Calculations on Sn dissolved in WC (tungsten carbide) [P-6m2] (rich limits set by the pure elements or spontaneous vacancies, ignoring other compounds) with PBEsol on r2SCAN geometries (remark: the same calculation in r2SCAN missed its lab check; this route is in doubt) yield an activation energy for C-vacancy-mediated diffusion at equilibrium under W-rich conditions, referenced to the most stable site of 8.75 eV and a C-rich equilibrium activation enthalpy of diffusion via V_C, with its most stable site as the zero of energy of 10.22 eV.